First-principles data

ordered InAs₀.₇₅Sb₀.₂₅ (P1, triclinic), Sn at the Sb position, 1 of 4 replaced by DFT (LDA) (remark: doubtful: it includes the strain energy of another functional's geometry) → ΔE_sub 0.7 eV
ordered AlTeCl₀.₅I₀.₅ (Cm, monoclinic), Si at the Al position (next to 1 Cl), 1 of 12 replaced by r2SCAN+D3(BJ) (remark: doubtful) → ΔE_sub 2.4 eV
Au₃PtY₄ (Pmm2, orthorhombic), Zn at the Au position (site 1 of 3), 1 of 12 replaced by DFT-PBEsol → ΔE_sub 1.1 eV
Sn3Si4C3 (P1), Ge substituting for C (site 3 of 3), 1 in 9 by hybrid DFT (HSE06) (remark: doubtful: it includes the strain energy of another functional's geometry) → ΔE_sub -0.5 eV
ZnBa₂O₃ (C2/c, monoclinic), C at the O position (site 1 of 4), 1 of 12 replaced by GAM (remark: doubtful: it includes the strain energy of another functional's geometry) → ΔE_sub 7.1 eV
GaCd₂AgTe₄ (I4̄2m, tetragonal), Al at the Ga position, 1 of 4 replaced by DFT-PBEsol → ΔE_sub -0.3 eV
Hf₃SrAs₄ (P6₃/mmc, hexagonal), Sc at the Hf position (site 2 of 2), 1 of 18 replaced by DFT-PBEsol → ΔE_sub -0.8 eV
AgPt₄Ca (F4̄3m, cubic), Cd at the Ag position, 1 of 8 replaced by r2SCAN+SOC → ΔE_sub -0.6 eV